Computed values

## 5-layer stack of InSe in AbbA BccB AbbA BccB CaaC stacking, anion positions in capital letters, lowest atomic plane first
r²SCAN+rVV10 results
remark: not checked against measurements
CBM energy at the Γ point referenced to the top-surface vacuum level: -4.576 eV
layer-resolved CBM weight (layer 1, numbered bottom to top): 14 %
layer-resolved CBM weight (layer 2, numbered bottom to top): 24 %
layer-resolved CBM weight (layer 3, numbered bottom to top): 26 %
layer-resolved CBM weight (layer 4, numbered bottom to top): 22 %
layer-resolved CBM weight (layer 5, numbered bottom to top): 14 %